HSE run on Sn2SiN4 in P2_1/m finished: computed bandgap energy = 2.48 eV
PBE0 run on FeCaOTe in P2_1/m finished: computed bandgap energy = 3.20 eV
HSE run on Ga2S2Te in I4_1md, under biaxial strain of +1.5% in the (110) plane finished: computed bandgap energy = 2.95 eV
optB86b-vdW run on Pt2SrBaGe6 in Amm2, -0.5% [001] uniaxial strain finished: computed bandgap energy = 0.00 eV
r²SCAN run on In2GaBAs4 in P3m1 finished: computed bandgap energy = 0.00 eV
HSE run on TaBiCa2O6 in R-3 finished: computed bandgap energy = 3.44 eV
HISS run on PtSiP2 in P-4m2, on the lattice of NiSiP2 finished: computed bandgap energy = 0.00 eV
HSE run on Ca2SrBaO2Te2 in P3m1, under biaxial strain of +1.2% in the (0001) plane finished: computed bandgap energy = 2.90 eV
PBE0-1/3 run on Li4AgNBr2 in R-3m finished: computed bandgap energy = 2.86 eV
GGA-PBEsol run on Ga2Ir2Sc in I4/mmm, at the lattice parameters of LaIr2Ga2 finished: computed bandgap energy = 0.00 eV
TPSSh run on tetragonal GaAgS2 finished: computed bandgap energy = 1.95 eV; vs observed: band gap 2.64 eV (chalcopyrite, 298 K, direct)
r2SCAN+rVV10 run on Ni2ZrP2 in I4/mmm, under biaxial strain of -0.5% in the (100) plane finished: computed bandgap energy = 0.00 eV
HSE run on NbK3O4 in Imm2, at the lattice parameters of Tl3NbO4 finished: computed bandgap energy = 4.31 eV
HSE run on K2RbI3 in P-3m1 finished: computed bandgap energy = 4.88 eV
HSE12s run on Ga3Pd2 in P-3m1 finished: computed bandgap energy = 0.00 eV
HISS run on Ge5S4Se in I4/mmm finished: computed bandgap energy = 0.43 eV
rev-vdW-DF2 run on La4N2Se3 in C2/c finished: computed bandgap energy = 1.59 eV
HSE run on NbTa3N4O4 in P1 finished: computed bandgap energy = 3.02 eV
HISS run on TiMoSi3C5 in P3m1 finished: computed bandgap energy = 0.00 eV
LDA run on In2ZnLa3 in P4/mmm, under biaxial strain of +2.25% in the (001) plane finished: computed bandgap energy = 0.00 eV
HSE06+D3 run on COSe in R3m finished: computed bandgap energy = 5.30 eV
GGA-PBEsol run on AlIn3SbAs3 in Pmm2, under 2 GPa (remark: doubtful: the gap is so narrow that the bands may be crossed or inverted) finished: computed bandgap energy = 0.04 eV
MN12-SX run on Hg3GeS4 in P1 finished: computed bandgap energy = 2.17 eV
HSE12 run on Lu2ZrN3 in P-3m1 finished: computed bandgap energy = 0.00 eV
WC run on L12 Pt3Ti, +2% [111] uniaxial strain finished: computed bandgap energy = 0.00 eV
GGA-PBEsol run on Pb2CdMgN4 in I-4 finished: computed bandgap energy = 0.00 eV
MS2 run on InScLiCa in F-43m, at the lattice parameters of CaMgScIn finished: computed bandgap energy = 0.00 eV
PBEsol+DMFT run on Pd5Fe4 in I4/mmm finished: computed bandgap energy = 0.00 eV
SCAN run on MoPd2 in I4/mmm, on the lattice of TaPd2 finished: computed bandgap energy = 0.00 eV
TPSSh run on zincblende ZnSe in F-43m finished: computed bandgap energy = 2.18 eV; vs observed: band gap 2.82 eV
SCAN+rVV10 run on Ga2S3 in Imm2, biaxially strained by +1% in the (001) plane, cell otherwise fixed finished: computed bandgap energy = 1.87 eV; vs observed: unstrained Ga2S3 (α): optical gap 3.42 eV (77 K)
DD-r2SCANH run on ZnCaSrAs2 in Cmc2_1 finished: computed bandgap energy = 1.63 eV